First-principles data

the gas-phase oxidative addition NbHCp2 + H2O → NbH2Cp2(OH) was studied in r2SCAN-D4//ωB97X-D3(BJ) (remark: the same calculation in ωB97M-V missed its lab check on activation energies), where its activation enthalpy at 298 K relative to the separated reactants on the singlet surface equals 7.5 kJ mol⁻¹.

A C atom (in C3H7Si; bonded to 2 H and Si, and to 3 Ti of the surface; one of 2 alike) of reacted SiMe3Cl (split into C3H7Si (on Ti), 2 × H (on Ti) and Cl (on Ti)) on clean Ti(0001) (adsorbate coverage of 0.84 per nm²) was studied in r2SCAN on r2SCAN+rVV10 geometries (remark: other products may be lower), where its ground-state partial charge on C from Bader analysis equals -1.37 e, its final-state Bader charge of C, including the core-hole charge equals -1.68 e, its screening electrons gained by the adsorbate with the core hole (Bader count, which overstates charge transfer) equals 0.73 and its initial-state C 1s CLS range over like atoms (max − min) equals 0.06 eV.